* Li1 O6 Ti2 Y1 (space group Pmn21): r²SCAN (remark: doubtful) m_e* 2.86 m_e
* Al1 Ga1 In2 S6 (space group P-6m2), at 2 gigapascals: HSE06@PBE calculated lowest direct band-gap energy E_dir 1.473 eV
* YAlN2 (space group P4/mmm): PBE (remark: without LO-TO splitting) maximum zone-center phonon frequency (no LO-TO splitting) 593 1/cm
* B2 AuY (space group Pm-3m): SCAN density of states within about 0.2 eV of the Fermi energy 0.503 states/eV per atom, ⟨v_F⟩ 7.309 10⁵ m/s
* Pt1 Ru9 (space group P-6m2), at 3 gigapascals: SevenNet-l3i5 (machine-learned potential) volume per atom 14.0 Å³/atom
* Fe7Pd (space group Cmmm), +2% uniaxial strain along [100]: LDA density of states within about 0.2 eV of the Fermi energy 0.952 states/eV per atom, spin polarization near the Fermi level 0.40 %, highest spin magnetic moment among all atomic sites 2.710 Bohr magnetons
* Co4 Ni1 Pd3 (space group Amm2), ε_biax = -1% in the (001) plane: WC density of states within about 0.2 eV of the Fermi energy 0.989 states/eV per atom, spin polarization near the Fermi level -71.13 %, highest spin magnetic moment among all atomic sites 1.816 Bohr magnetons
* Pd4GeSi (space group Pmmn), at 4 GPa: MACE-MPA-0 (machine-learned potential) volume per atom 14.6 Å³/atom